DFT results

Task: estimate the RPBE on rescaled r2SCAN geometries result for the substitutional Mo-Ti pair (both on Cu sites) in cubic Cu (No. 225) (supercell size: 108 sites) (remark: the same calculation in r2SCAN missed its lab check on indium's pairs in Cu and Ag; the interaction reaches far, so further shells and periodic images may matter).
Answer: Eb of the most stable configuration found (Eb > 0 for attraction) 0.517 eV

Task: estimate the RPBE//rev-vdW-DF2 result for the dissociation of adsorbed CH3CH2I to adsorbed C2H5 and I on Rh(111) with 1.9 preadsorbed acetylacetonate ligands per nm² (1.57 nm² cell, acac: acetylacetonate) (remark: the reactant is unbound in this method, so this means little).
Answer: activation energy (Ea) relative to the adsorbed reactant state 0.66 eV

Q: What does r2SCAN+rVV10 give for the etch step (*Ge)2GeBr2 + HBr(g) → (*Ge)GeBr3 + *GeH (HBr breaking the Ge-Ge back bond; once the site has reacted with 1 HBr) on Br-terminated Ge(100)-(2×1) (one Br per dimer atom) (1.28 nm² surface cell) (remark: includes the strain of a crowded layer; its k-points omit Γ, so the gap may be too wide)?
A: The calculated pre-reaction bandgap of the thin slab with surface states is 1.25 eV, the calculated band gap of the thin slab at the transition state, including surface states is 0.60 eV and the calculated post-reaction thin-slab bandgap (products adsorbed, surface states included) is 1.37 eV.

Q: What does LAK on r2SCAN geometries give for an O atom (bonded to 4 Zn at 1.94 to 2.02 Å) (the higher in coupling of 2 such) in amorphous In-Zn oxide (In:Zn = 1:5) (defect-free, quenched sample 4) (remark: such values missed their lab check; a learned potential made the glass)?
A: The C_Q (e²qQ/h) of ¹⁷O is 1.32 MHz.

Task: estimate the HSE06 ΔSCF on r2SCAN+rVV10 geometries result for a surface O atom (bonded to 3 Hf, and to Ti of the adsorbate; 1.3 Å below the adsorbate-free surface's top heavy atom) beside intact adsorbed Ti(OMe)4 on hydroxylated monoclinic HfO2(-111), with 2.3 terminal OH and 2.3 bridging OH per nm² (coverage 0.76 per nm²) (remark: its lab check passed, but had no case like this; a bond of the surface opens).
Answer: EB(O 1s) (adsorbate-free surface E_vac = 0, calibrated to one experimental line) 535.76 eV and ΔBE(O 1s) vs. the substrate peak 0.56 eV

Q: What does r2SCAN+rVV10//rev-vdW-DF2 give for the reaction SiH4* → SiH3* + H* on Si-terminated CoSi2(111) precovered with 2.7 Me-amd per nm² (1.49 nm² cell, Me-amd: N,N'-dimethylacetamidinate) (remark: the same calculation in rev-vdW-DF2 missed its lab check on clean surfaces' barriers; the layer has a lower arrangement that the search missed; counts from the reactant's rearranged layer)?
A: The Ea,app (from the gas-phase reactant) is 0.04 eV.

Q: What does r2SCAN give for I-doped β-Ga2O3 (C2/m, 5.56% of O sites substituted, 3.2×10²¹ cm⁻³) (neutral dopant array, 3 Ga nearest neighbours (1 tetrahedral), unrelaxed cell (undoped r2SCAN lattice), SOC off) (remark: not checked against measurements; the valence band edge is ill-defined)?
A: The calculated band center of the I p-derived in-gap state above the valence band edge is 0.64 eV, the calculated onset of the I p impurity band in the band gap, measured from the valence band top is -0.03 eV, the calculated top of the I p level in the gap, above the valence band edge is 1.10 eV, the occupancy of the I p level in the band gap is 100 % and the I share of the in-gap I p level is 39 %.

Task: estimate the PBEsol result for interstitial zinc diffusion in tetragonal HfSiO4 (No. 141) (path: the lowest for long-range travel along one line, charge 0) (remark: not checked against measurements).
Answer: migration energy ΔEm 0.36 eV, activation volume for migration (positive when the barrier increases with pressure) -1.8 Å3, biaxial strain sensitivity of the activation energy for migration, (001) plane, tension positive -100 meV/% and strain derivative of the migration barrier for uniaxial stress along [100] (tensile strain positive) -47 meV/%